At the ωB97X-D3(BJ) level, the gas-phase ligand exchange AlH(CH3)2 + Al(N(CH3)2)3 → AlH(N(CH3)2)(CH3) + Al(N(CH3)2)2(CH3) shows a R_Al–C (reacting bond in reactant 1) of 1.95 Å, a Mayer bond order of the first reactant's reacting aluminum–carbon bond of 1.06, an Al Hirshfeld charge (first reactant) of 0.55 e, a R_Al–N (reacting bond in reactant 2) of 1.78 Å, a MBO of the reacting Al–N bond in reactant 2 of 1.11 and a Hirshfeld charge at the Al center of the second reactant of 0.58 e. According to ωB97X-D3(BJ), the first-order saddle point on the gas-phase ligand-exchange pathway from Ti(CH<sub>3</sub>)Cl<sub>3</sub> + AlH(CH<sub>3</sub>)<sub>2</sub> to TiHCl<sub>3</sub> + Al(CH<sub>3</sub>)<sub>3</sub> (singlet path, step 1 of 2) has an Al–C distance (bond formed in the reaction) of 2.56 Å and a Mayer bond order (MBO) of the Al–C bond created during the reaction of 0.19. According to ωB97X-D3(BJ), the transition state of the gas-phase ligand exchange NbH3Cp2 + AlH3 → NbH4Cp + AlH2Cp (singlet path, step 1 of 2) has an Al–C distance (bond formed in the reaction) of 2.19 Å and a Mayer bond order (MBO) of the Al–C bond created during the reaction of 0.47. According to ωB97X-D3(BJ), the gas-phase protolysis AlH(CH3)(NH2) + NH3 → AlH(NH2)2 + CH4 has a R_Al–C (reacting bond in reactant 1) of 1.95 Å, a Mayer bond order of the first reactant's reacting aluminum–carbon bond of 1.08, an Al Hirshfeld charge (first reactant) of 0.54 e, a R_H–N (reacting bond in reactant 2) of 1.01 Å and a MBO of the reacting H–N bond in reactant 2 of 1.00. According to ωB97X-D3(BJ), the metathesis reaction Al(C<sub>2</sub>H<sub>5</sub>)(CH<sub>3</sub>)Cl + Zn(C<sub>2</sub>H<sub>5</sub>)<sub>2</sub> → Al(C<sub>2</sub>H<sub>5</sub>)<sub>2</sub>Cl + Zn(C<sub>2</sub>H<sub>5</sub>)(CH<sub>3</sub>) in the gas phase has a R_Al–C (reacting bond in reactant 1) of 1.94 Å, a Mayer bond order of the first reactant's reacting aluminum–carbon bond of 1.11, an Al Hirshfeld charge (first reactant) of 0.57 e, a R_Zn–C (reacting bond in reactant 2) of 1.96 Å, a MBO of the reacting Zn–C bond in reactant 2 of 0.97 and a Hirshfeld charge at the Zn center of the second reactant of 0.48 e. According to ωB97X-D3(BJ), the reactant complex of the gas-phase ligand exchange Ir(EtCp)(cod) + AlH3 → IrH(cod) + AlH2(EtCp) (singlet; cod: 1,5-cyclooctadiene) has an Al–C distance (bond formed in the reaction) of 2.84 Å and a Mayer bond order (MBO) of the Al–C bond created during the reaction of 0.09. At the ωB97X-D3(BJ) level, the product complex of the gas-phase ligand exchange Ir(EtCp)(CO)2 + Al(CH3)3 → Ir(CH3)(CO)2 + Al(EtCp)(CH3)2 (singlet) shows an Al–C distance (bond formed in the reaction) of 2.31 Å and a Mayer bond order (MBO) of the Al–C bond created during the reaction of 0.67. At the ωB97X-D3(BJ) level, the transition state of the gas-phase ligand exchange Ni(CH2CHCH2)Cp + Al(C2H5)3 → Ni(C2H5)Cp + Al(CH2CHCH2)(C2H5)2 (singlet path, step 1 of 2) (remark: spin-contaminated) shows an Al–C distance (bond formed in the reaction) of 2.33 Å and a Mayer bond order (MBO) of the Al–C bond created during the reaction of 0.40. At the ωB97X-D3(BJ) level, the product complex of the gas-phase reaction Al(CH3CH(CH3)O)(CH3)2 + Si(NH2)(OSiH3)3 → Al(CH3CH(CH3)O)(CH3)(NH2) + Si(CH3)(OSiH3)3 (singlet; second reactant: a molecular model of an amino group on oxide; surface modeled: silicon oxynitride) shows an Al–C distance (bond broken in the reaction) of 4.22 Å, a Mayer bond order of the Al–C bond broken in the reaction of 0.00, a Si–N distance (bond broken in the reaction) of 3.66 Å, a Mayer bond order of the Si–N bond broken in the reaction of 0.00, an Al–N distance (bond formed in the reaction) of 1.80 Å and a Mayer bond order (MBO) of the Al–N bond created during the reaction of 1.16. At the ωB97X-D3(BJ) level, the metathesis reaction AlH(CH<sub>3</sub>)Cl + AlH<sub>3</sub> → AlH<sub>2</sub>Cl + AlH<sub>2</sub>(CH<sub>3</sub>) in the gas phase shows a R_Al–C (reacting bond in reactant 1) of 1.94 Å, a Mayer bond order of the first reactant's reacting aluminum–carbon bond of 1.10, an Al Hirshfeld charge (first reactant) of 0.55 e, a R_Al–H (reacting bond in reactant 2) of 1.59 Å, a MBO of the reacting Al–H bond in reactant 2 of 0.95 and a Hirshfeld charge at the Al center of the second reactant of 0.49 e. According to ωB97X-D3(BJ), an intermediate of the gas-phase ligand exchange NiCp(NO) + Al(CH3)3 → Ni(CH3)(NO) + Al(CH3)2Cp (singlet, with both the old and the new bonds) (remark: spin-contaminated) has an Al–C distance (bond formed in the reaction) of 2.47 Å and a Mayer bond order (MBO) of the Al–C bond created during the reaction of 0.36.